Computed values

| compound | space group | system | method | remark | result | measured |
|---|---|---|---|---|---|---|
| tetragonal Ag$_3$CuI$_4$ | I-42m, No. 121 | neutral vacant Cu site (Vac$_{\mathrm{Cu}}$), 32-atom cell, chemical potentials of the pure elements | vdW-DF2 | - | E$_{form}$ 0.30 eV | - |
| hexagonal ScPtNiGa | P6$_3$mc, No. 186 | - | HSE06 | doubtful: it includes the strain energy of another functional's geometry | E$_{form}$ -0.92 eV per atom | - |
| triclinic Ag$_2$CuAsO$_4$ | P1, No. 1 | - | MACE-MPA-0 (machine-learned potential) | - | Voigt–Reuss–Hill shear modulus 16.02 GPa; VRH Young's modulus 43.97 GPa; ν$_H$ 0.373 | - |
| monoclinic SnGeO$_3$ | P2$_1$/c, No. 14 | - | LDA | - | reciprocal of the direction-averaged inverse hole effective mass 1.237 mₑ | - |
| hexagonal Ga$_2$S$_3$ | - | - | HSE06 | doubtful: it includes the strain energy of another functional's geometry | E$_{form}$ -0.77 eV per atom | Ga2S3 (Cc): formation enthalpy -516.3 kJ/mol (298 K) |
| tetragonal MnFe$_2$PtNi$_2$(110) slab | P4mm, No. 99 | d$_{slab}$ = 5.6 Å | r2SCAN | not the ground state | magnetic moment per atom 2.00 μB/atom | - |
| cubic YFeF$_6$ | Fm-3m, No. 225 | - | LDA | doubtful: it includes the strain energy of another functional's geometry | E$_{form}$ -3.25 eV per atom | - |
| triclinic Na$_2$CaP$_2$O$_7$ | P-1, No. 2 | substitutional Ge impurity at the P site (Ge$_{\mathrm{P}}$) (site 2 of 2), 1/8 substitution | RS-DDH | - | calculated energy gap between occupied and unoccupied states 4.885 eV; cell spin magnetic moment 1 Bohr magnetons; maximum site-projected spin moment 0.805 Bohr magnetons | - |